DFT results

Within r²SCAN, BaAl4S7 (Pmn21) is found to have a magnetization M of 0.00 Bohr magnetons per atom.
Within r²SCAN, Mn4Fe10Hg3 (P-4m2) is found to have a magnetization M of 0.00 Bohr magnetons per atom.
NaLiMgSiTe4 (I-4) was studied in r²SCAN, where its magnetization M equals 0.00 Bohr magnetons per atom.
Within r2SCANh, Ga15RhSn8O40 (P1) is found to have a magnetization M of 0.00 Bohr magnetons per atom.
PdTl2 (I4/mmm) was studied in r²SCAN, where its magnetization M equals 0.00 Bohr magnetons per atom.
Ti8SnO (C2221) was studied in PBEsol, where its magnetization M equals 0.00 Bohr magnetons per atom.
Mg3FeO4 (Pm-3m) was studied in r2SCAN+U, where its magnetization M equals 0.00 Bohr magnetons per atom.
MnB31N32 (P-43m) was studied in r²SCAN (remark: the magnetic order is undecided), where its magnetization M equals 0.06 Bohr magnetons per atom.
Within r²SCAN, CsKSc8Zr6N16 (P2/m) is found to have a magnetization M of 0.00 Bohr magnetons per atom.
Lu2BeSiO6 (P21/c) was studied in r²SCAN, where its magnetization M equals 0.00 Bohr magnetons per atom.
Within PBEsol, YTiNb26V26C54 (P-3m1) is found to have a magnetization M of 0.00 Bohr magnetons per atom.
Sm3SbO7 (Cmcm) was studied in r²SCAN (remark: 4f moments left out), where its magnetization M equals 0.00 Bohr magnetons per atom.
K2Pd3S4 (Fmmm) was studied in r²SCAN, where its magnetization M equals 0.00 Bohr magnetons per atom.
Within PBEsol, NaBaB3O6 (C2221) is found to have a magnetization M of 0.00 Bohr magnetons per atom.
RhZnSb (F-43m) was studied in r²SCAN, where its magnetization M equals 0.00 Bohr magnetons per atom.
Within r²SCAN, Ta3AsO10 (P1) is found to have a magnetization M of 0.00 Bohr magnetons per atom.
Within r2SCAN+rVV10, CsBiHf2S6 (Pnma) is found to have a magnetization M of 0.00 Bohr magnetons per atom.
Within r²SCAN, Sr2Ru2Al2B (I4/mmm) is found to have a magnetization M of 0.00 Bohr magnetons per atom.
Pb31Se32S (C2/m) was studied in HSEsol, where its magnetization M equals 0.00 Bohr magnetons per atom.
KLaO2 (R-3m) was studied in r²SCAN, where its magnetization M equals 0.00 Bohr magnetons per atom.
TlIn7Te8Se4 (P1) was studied in r2SCAN+rVV10, where its magnetization M equals 0.00 Bohr magnetons per atom.
Within r²SCAN, NdYBI8 (C2) (remark: 4f moments left out) is found to have a magnetization M of 0.00 Bohr magnetons per atom.
Within r²SCAN, Ti4Ta2Sn3C4 (P63/mmc) is found to have a magnetization M of 0.00 Bohr magnetons per atom.
CdBe3S4 (I-42m) was studied in r2SCAN+rVV10, where its magnetization M equals 0.00 Bohr magnetons per atom.